Calculated properties

DFT-r2SCAN gives N-site S (SN) in Zr<sub>3</sub>AlN (zirconium aluminum nitride) in Cmcm, orthorhombic (1 of 6 replaced) a D(E) averaged from about 0.4 eV below to about 0.4 eV above E<sub>F</sub> of 0.531 states/eV per atom.
DFT-r2SCAN gives Ti-site Mn (MnTi) (site 2 of 3) in Hf<sub>4</sub>Ti<sub>3</sub>C<sub>3</sub>N<sub>4</sub> in R3m, rhombohedral (11.1% Mn doping) a D(E) averaged from about 0.4 eV below to about 0.4 eV above E<sub>F</sub> of 0.269 states/eV per atom, a DOS spin polarization near E<sub>F</sub> of -3.94 %, a total spin moment m<sub>s</sub> of the cell of 4.395 Bohr magnetons and a largest atomic spin magnetic moment of 4.094 Bohr magnetons.
MS-B86bl predicts that a neutral Cr monovacancy (VCr) in Ti<sub>2</sub>Cr<sub>2</sub>CN<sub>3</sub> in R-3m, rhombohedral (32-atom host supercell) has a D(E) averaged from about 0.4 eV below to about 0.4 eV above E<sub>F</sub> of 0.407 states/eV per atom, a DOS spin polarization near E<sub>F</sub> of 21.94 %, a total spin moment m<sub>s</sub> of the cell of 14.47 Bohr magnetons and a largest atomic spin magnetic moment of 2.400 Bohr magnetons.
r²SCAN+D3(BJ) predicts that ordered PdSe<sub>0.75</sub>S<sub>1.25</sub> in P3m1, trigonal has a D(E) averaged from about 0.4 eV below to about 0.4 eV above E<sub>F</sub> of 0.331 states/eV per atom and an alloy formation enthalpy from the P-3m1 parent compounds PdSe<sub>2</sub> and PdS<sub>2</sub> of 4.001 meV per atom.